Simulation summary

| Formula | Space group | Method | Lattice constant a [Å] | Lattice constant c [Å] | Density [g/cm³] | Mean distance to the nearest neighbour [Å] | Mean distance from In to its 9 nearest neighbours [Å] |
|---|---|---|---|---|---|---|---|
| InMnSn | P4/nmm | r2SCAN meta-GGA | 4.529 | 6.497 | 7.189 | 2.869 | 3.048 |